Calculated properties

When V_O + N near the interface of a-Al2O3 on a-In3GaZn2O8 (distance from interface 2 into the amorphous In3GaZn2O8: 6.7 Å) is calculated with HISS (remark: one site in one model; a metastable level in HSE06; the same calculation in HSE06 missed its lab check), the ε(0/-1) − E_VBM, a-In3GaZn2O8 is 1.74 eV.
We ran HSE06 on H_i near the a-HfO2/a-In3GaZn2O8 interface (depth of 6.2 Å in amorphous HfO2 from interface 2, 1 O neighbor(s) in charge state +1, 3 Hf neighbor(s) in charge state -1) (remark: one site in one model; a metastable level; the H stays a proton, with its electrons on the stack's own atoms; a charge may be bound only by the small cell; this method missed its lab check) and found that its ε(0/-1) − E_VBM, a-In3GaZn2O8 is 1.87 eV, its (0/-1) charge transition level below the CBM of amorphous In3GaZn2O8 is 0.40 eV, its ε(0/-1) − E_VBM, a-HfO2 is 1.77 eV and its (0/-1) charge transition level below the CBM of amorphous HfO2 is 3.79 eV.